First-principles data

compound	symmetry	functional	remark	lowest optical phonon at the zone centre (negative if imaginary) [cm⁻¹]
KAgIn<sub>2</sub>Se<sub>2</sub>	No. 164	DFT (PBE)	-	43.72
Pt2GeSi	P21/m	PET-OMAD-S (machine-learned potential)	-	31.05
Pt2GaSb	Pmn21	PET-OMat-S (machine-learned potential)	-	51.01
ordered In<sub>0.4</sub>Ga<sub>0.6</sub>As	No. 5	PET-OMat-S (machine-learned potential)	-	65.32
Cd<sub>2</sub>AsCl	No. 156	MACE-MPA-0+D3(BJ) (machine-learned potential)	doubtful: it relaxed to a cell whose proportions differ from the given one's by over 8%	41.33
V<sub>2</sub>Al<sub>5</sub>	No. 127	PET-MAD-S 1.6 (machine-learned potential)	-	98.29
CuGaSeTe	No. 9	DFT (PBEsol)	-	59.21
ordered Mg<sub>0.25</sub>Hg<sub>0.25</sub>Zn<sub>0.5</sub>S	No. 156	PET-OMat-S (machine-learned potential)	-	30.37